Computed values

When the Σ51 (551)[1-10] symmetric tilt grain boundary in fcc Au is calculated with PBEsol (remark: not checked against measurements; a lower structure may exist; the work of separation may be too high; may not be converged), the W_sep (work of separation) is 1.88 J m⁻².
We ran PBEsol on the C11b WSi2(110) / 7.1 C atoms per nm² / C11b WSi2(110) junction (listed from the bottom up, close-packed rows parallel) (remark: the same calculation in r2SCAN missed its lab check; an idealized interface; the parted faces rebuild; a lower structure may exist) and found that its smallest work of separation among the possible fracture planes is 3.77 J m⁻².
We ran PBEsol on the Σ75 (7-51)[11-2] symmetric tilt grain boundary in fcc Ir (remark: not checked against measurements) and found that its W_sep (work of separation) is 4.98 J m⁻².
We ran RPBE on the fcc Al(111)/Al(111) interface with 8 × 10¹⁴ N atoms/cm² between the two sides (stacking from bottom to top, close-packed rows parallel, leads aligned) (remark: the same calculation in r2SCAN missed its lab check; an idealized interface; the parted faces rebuild) and found that its smallest work of separation among the possible fracture planes is 1.22 J m⁻².
When the (210) twin boundary in monoclinic HfO2 is calculated with PBEsol (remark: not checked against measurements; a lower structure may exist), the W_sep (work of separation) is 2.12 J m⁻².
When the (20-25) twinning boundary in the WC-type phase of WC is calculated with RPBE (remark: not checked against measurements; a lower structure may exist; the work of separation may be too high; may not be converged), the W_sep (work of separation) is 5.64 J m⁻².
We ran PBEsol on the Σ5 (210)[001] symmetric tilt grain boundary in bcc W (remark: not checked against measurements) and found that its W_sep (work of separation) is 5.43 J m⁻².
When the Σ29 (423)[11-2] symmetric tilt grain boundary in diamond-cubic C is calculated with PBEsol (remark: not checked against measurements; may not be converged), the W_sep (work of separation) is 8.59 J m⁻².
When the bcc W(110)–fcc Cu(111) heterointerface (interfacial F, Γ = 7 atoms/nm²) (written bottom/top, 14:18 surface unit cells matched, mismatch strain up to 1.3%, each crystal twisted by 6° from the previous one (close-packed rows)) is calculated with RPBE (remark: the same calculation in r2SCAN missed its lab check; an idealized interface; the parted faces rebuild; a lower structure may exist), the smallest work of separation among the possible fracture planes is 1.11 J m⁻².
When the Σ77 (8-23)[11-2] symmetric tilt grain boundary in fcc Rh is calculated with RPBE (remark: not checked against measurements; a lower structure may exist; may depend on the cell's size), the W_sep (work of separation) is 3.19 J m⁻².
We ran RPBE on the Σ19 (32-50)[0001] symmetric tilt grain boundary in hcp Ru (remark: not checked against measurements; a lower structure may exist; the work of separation may be too high; may not be converged) and found that its W_sep (work of separation) is 4.75 J m⁻².
When the Σ13 (001) twist grain boundary in fcc Cu is calculated with PBEsol (remark: not checked against measurements), the W_sep (work of separation) is 2.90 J m⁻².
When the Σ55 (756)[11-2] symmetric tilt grain boundary in bcc Mo is calculated with r²SCAN (remark: not checked against measurements), the W_sep (work of separation) is 4.43 J m⁻².
We ran PBEsol on the Σ13 (510)[001] symmetric tilt grain boundary in CsCl-type RhAl (remark: not checked against measurements) and found that its W_sep (work of separation) is 4.03 J m⁻².
We ran RPBE on the (3 3 10)[1-10] symmetric tilt grain boundary in MoSi2 with the C11b structure (remark: not checked against measurements) and found that its W_sep (work of separation) is 2.81 J m⁻².
We ran RPBE on the (21-32) twin boundary in hcp Os (remark: not checked against measurements) and found that its W_sep (work of separation) is 4.89 J m⁻².